DFT results

## AlSb<sub>0.625</sub>As<sub>0.375</sub>/CdS<sub>0.5</sub>Se<sub>0.4375</sub>Te<sub>0.0625</sub> heterojunction, coherently strained to (110)-oriented InP
HSE06+SOC results
remark: this method failed a lab check: barrier for electrons
conduction band discontinuity ΔE<sub>c</sub> (positive if higher in CdS<sub>0.5</sub>Se<sub>0.4375</sub>Te<sub>0.0625</sub>): -0.928 eV

## 3C-SiC(001)/Ni<sub>5</sub>Ga<sub>3</sub> interface
r²SCAN results
interfacial energy: 1.46 J m⁻²

## P63/mmc AuSn(10-11) on I4/mmm CaO2(001)
r²SCAN+rVV10 with HSE06 band edges results
remark: this method failed a lab check: a barrier's change between two metals on one substrate
electron barrier height: 2.57 eV
hole barrier height: 2.54 eV

## WSe<sub>2</sub>(0001) with a Cu<sub>3</sub>NbSe<sub>4</sub>(110) overlayer
r²SCAN+rVV10 with HSE06 band edges results
valence band discontinuity ΔE<sub>v</sub> (positive if higher in Cu<sub>3</sub>NbSe<sub>4</sub>): 0.35 eV
conduction band discontinuity ΔE<sub>c</sub> (positive if higher in Cu<sub>3</sub>NbSe<sub>4</sub>): 1.08 eV

## Si(001)/RhSi interface, with segregated H
r²SCAN with HSE06 band edges results
remark: this method failed its lab check
electron barrier height: 0.67 eV
hole barrier height: 0.45 eV

## GaN(000-1)/PtGe<sub>2</sub> interface
r²SCAN results
interfacial energy: 1.45 J m⁻²

## crystalline WAlC2 on amorphous Al2O3 with 4.5 O/nm² between them
r²SCAN with HSE06 band edges results
remark: a learned potential made the glass; doubtful
hole barrier height: 4.10 eV

## NbB<sub>2</sub>(10-11) contact on tetragonal BaTiO<sub>3</sub>(100)
r²SCAN+rVV10 with HSE06 band edges results
remark: this method failed a lab check: a barrier's change between two metals on one substrate
electron barrier height: 0.27 eV
hole barrier height: 3.01 eV

## TiSi<sub>2</sub>(111) (C54 structure)–Sb(0001) interface
r²SCAN+rVV10 results
W<sub>sep</sub>: 0.70 J m⁻²
work of adhesion W<sub>ad</sub> (at most 2γ_metal): 0.60 J m⁻²
Young–Dupré contact angle: 0 degrees
interfacial separation: 2.06 Å

## F-43m GaSb(110) on P-4m2 AlInAs2(100) [zincblende (110)], fit 3
r²SCAN+rVV10 with HSE06 band edges results
remark: this method missed its lab check
valence band discontinuity ΔE<sub>v</sub> (positive if higher in GaSb): 0.85 eV
conduction band discontinuity ΔE<sub>c</sub> (positive if higher in GaSb): 0.07 eV

## CdSnP<sub>2</sub>(110) with a Bi<sub>2</sub>S<sub>3</sub>(100) overlayer
r²SCAN+rVV10 with HSE06 band edges results
valence band discontinuity ΔE<sub>v</sub> (positive if higher in Bi<sub>2</sub>S<sub>3</sub>): -1.31 eV

## β-Ga0.5Al1.5O3/β-Ga1.75Al0.25O3 heterojunction, coherently strained to (010)-oriented β-Ga0.5Al1.5O3
a dielectric-dependent hybrid+SOC results
conduction band discontinuity ΔE<sub>c</sub> (positive if higher in β-Ga1.75Al0.25O3): -1.337 eV
calculated energy gap of β-Ga0.5Al1.5O3: 7.064 eV
calculated energy gap of β-Ga1.75Al0.25O3: 5.528 eV